Calculated properties

optB88-vdW//rev-vdW-DF2 predicts that CHNH2(ads) → CHNH(ads) + H(ads) on Si-terminated tetragonal WSi2(112) (remark: not checked against measurements; the surface itself rearranges) has a ΔE of reaction with adsorbates at infinite separation of -0.35 eV.

r2SCAN+rVV10//rev-vdW-DF2 gives the reaction Al(Me-amd)Cl* → AlCl* + Me-amd* on Al/Ni-terminated NiAl(110) (Me-amd: N,N'-dimethylacetamidinate) (remark: this method puts whole depositions too far uphill) a ΔE of reaction with adsorbates at infinite separation of 0.55 eV.

optB88-vdW//rev-vdW-DF2 gives the reaction CH2CCH* → CHCCH* + H* on Co/Si-terminated CoSi2(110) (remark: not checked against measurements) a ΔE of reaction with adsorbates at infinite separation of 0.70 eV.

RPBE//rev-vdW-DF2 predicts that the elementary step CH2C(O)CHNCH* + O* → CH2C(O)CHNC* + OH* on Cu(111) (remark: not checked against measurements) has a ΔE of reaction with adsorbates at infinite separation of -0.32 eV.

HSE06-D3(BJ)//r2SCAN+rVV10 predicts that the reaction NH2* + phenol → OPh* + NH3 on amorphous Si3N4 with 4.3 NH2 and 4.3 NH per 100 Å² of surface (slab cell with a surface area of 1.16 nm²) (remark: not checked against measurements; its edge-sharing tetrahedra may be unusually reactive; one patch of a glass that a learned potential made; the slab has a lower form) has a ΔE_r for forming the adsorbed products from the non-interacting reactants of -1.30 eV, a reaction energy from the separated reactants to the separated products of -0.76 eV and an energy required to desorb the gaseous product of 0.54 eV.

HSE06-D3(BJ)//r2SCAN+rVV10 predicts that the reaction OH* + aniline → NHPh* + H2O on amorphous TiO2 with 4.1 OH per nm² (1.46 nm² cell) (remark: not checked against measurements; one patch of a glass that a learned potential made) has a ΔE_r for forming the adsorbed products from the non-interacting reactants of -0.98 eV, a reaction energy from the separated reactants to the separated products of -0.19 eV and an energy required to desorb the gaseous product of 0.79 eV.

r2SCAN+rVV10//rev-vdW-DF2 predicts that the reaction Ir(C2H4)2(acac)* → Ir(C2H4)(acac)* + C2H4* on Ir(111) (acac: acetylacetonate) (remark: this method puts whole depositions too far uphill) has a ΔE of reaction with adsorbates at infinite separation of -0.84 eV.

optB88-vdW//rev-vdW-DF2 predicts that the reaction CH3NH* → CH3* + NH* on Si-terminated NiSi2(111) (remark: not checked against measurements) has a ΔE of reaction with adsorbates at infinite separation of 0.03 eV.

rev-vdW-DF2//r2SCAN+rVV10 predicts that the reaction [C4H10O3P]H* + MoCl5 → [C4H10O3P]MoCl4* + HCl at a full inhibitor layer of butylphosphonic acid (bound by BuPO3H2 → PC4H10O3* + ½ H2; 5.4 per nm²) on bare W(110) surface (slab cell with a surface area of 1.48 nm²) (remark: not checked against measurements) has a reaction energy from the separated reactants to the separated products of 0.79 eV.

optB88-vdW//rev-vdW-DF2 gives *Ti(NH3)Br2 → *Ti(NH2)Br2 + *H on the N/Ti-terminated TiN(100) facet (remark: this method puts whole depositions too far uphill) a ΔE of reaction with adsorbates at infinite separation of -0.47 eV.

rev-vdW-DF2 predicts that decomposition of adsorbed CCCCC to adsorbed CCC and adsorbed C2 on Al/Sc-terminated Al3Sc(111) (remark: not checked against measurements; the surface itself rearranges) has a ΔE of reaction with adsorbates at infinite separation of -0.21 eV.

r2SCAN+rVV10//rev-vdW-DF2 gives the reaction Al(CH3)(Cp)* → Al(Cp)* + CH3* on Al-terminated Al3Ta(110) (remark: this method puts whole depositions too far uphill) a ΔE of reaction with adsorbates at infinite separation of 0.35 eV.

r2SCAN on r2SCAN+rVV10 geometries gives the reaction Al-O + H2S → Al-SH + H-O of one molecule with one Al-O bond in amorphous Al2O3 (at one 1.82 Å bond picked as typical, with the attacked Al bonded to 5 O, and the leaving O to 3 Al at angles of 118° and 132° to the bond) (remark: the same calculation in r2SCAN+rVV10 missed its lab check on reaction energies; a learned potential made the glass; other bonds change too; the search is unsure in glasses with a metal; the attacked bond doesn't fully break; includes a lasting rearrangement of the glass) an overall reaction energy from the free gas molecule and guest-free glass to the product (negative if downhill) of 3.39 eV.

rev-vdW-DF2 predicts that the reaction SiFI2* → SiI2* + F* on Co/Si-terminated CoSi(100) (remark: not checked against measurements) has a ΔE of reaction with adsorbates at infinite separation of 0.17 eV.

rev-vdW-DF2//r2SCAN+rVV10 predicts that the reaction aniline → C6H6N* + H* (by C-H scission) on bare Mo(110) surface (slab cell with a surface area of 1.12 nm²) (remark: not checked against measurements) has a ΔE_r for forming the adsorbed products from the non-interacting reactants of -3.14 eV.

r2SCAN+rVV10//rev-vdW-DF2 gives the reaction SiCl3* → SiCl2* + Cl* on Rh(111) (remark: not checked against measurements; the slab's lower magnetic state isn't used) a ΔE of reaction with adsorbates at infinite separation of -0.82 eV.

r2SCAN+rVV10 gives the reaction CH3* + H* → CH4(g) (recombinative desorption) at two neighbouring top atoms (B-CH3 and Ga-H) on otherwise H-terminated GaN(0001) (0.75 ML H coverage, 1.05 nm² surface cell) (remark: not checked against measurements) a reaction energy including product desorption of 1.48 eV, an energy of reaction to the adsorbed products (desorption not included) of 1.17 eV and an energy of desorption of the gaseous product of 0.31 eV.

optB88-vdW//rev-vdW-DF2 predicts that the reaction Ru(dmpd)2* + O* → Ru(CH3C(CH)CHC(CH2)CH3)(dmpd)* + OH* on Ru(10-15) (dmpd: 2,4-dimethylpentadienyl) (remark: this method puts whole depositions too far uphill) has a ΔE of reaction with adsorbates at infinite separation of -1.17 eV.

r2SCAN on r2SCAN+rVV10 geometries gives the reaction Al-O + H2O → Al-OH + H-O of one molecule with one Al-O bond in glassy Al3O3N (a single 1.79 Å bond taken as typical, Al under attack has 2 Al–O and 2 Al–N bonds, leaving O bridges 3 Al with angles of 89° and 131° to the attacked bond) (remark: the same calculation in r2SCAN+rVV10 missed its lab check on reaction energies; a learned potential made the glass; other bonds change too; the search is unsure in glasses with a metal; the attacked bond doesn't fully break) an overall reaction energy from the free gas molecule and guest-free glass to the product (negative if downhill) of 1.08 eV.

HSE06-D3(BJ)//r2SCAN+rVV10 with a CCSD(T) cluster correction gives the reaction Br* + H* → HBr(g) (recombinative desorption) at two neighbouring atoms of a step's edge (Ge-Br and Ge-H) on otherwise hydrogen-covered silicon (001)-(2×1) surface with SB steps in the nonrebonded configuration (lateral cell area of 4.73 nm²) (remark: not checked against measurements; a state with two lone dangling bonds may have a lower, spin-polarized form) an energy of reaction to the adsorbed products (desorption not included) of 2.63 eV.

HSE06-D3(BJ)//r2SCAN+rVV10 gives the reaction GeH4 → GeH3* + H* (opening one of the surface's Si-Si bonds) on H-terminated Si(100)-(2×1), one H per surface dimer atom (slab cell with a surface area of 1.18 nm²) (remark: not checked against measurements) a ΔE_r for forming the adsorbed products from the non-interacting reactants of -0.41 eV.

r2SCAN+rVV10//rev-vdW-DF2 gives the reaction Al(C2H5)Cl2* → AlCl2* + C2H5* on Al/Rh-terminated RhAl(110) (remark: this method puts whole depositions too far uphill) a ΔE of reaction with adsorbates at infinite separation of 0.23 eV.

RPBE//rev-vdW-DF2 predicts that surface decomposition of Al(CH3)2BrCl* to Al(CH3)2Cl* + Br* on the Al termination of Al3Ti(110) (remark: this method puts whole depositions too far uphill; an adsorbate has partly split) has a ΔE of reaction with adsorbates at infinite separation of 0.26 eV.

RPBE//rev-vdW-DF2 predicts that Al(CH3)Cl2* dissociation to Al(CH3)Cl* + Cl* at the (111) surface of nickel (remark: this method puts whole depositions too far uphill; a bond is so stretched that an adsorbate may be little more than its pieces) has a ΔE of reaction with adsorbates at infinite separation of -0.20 eV.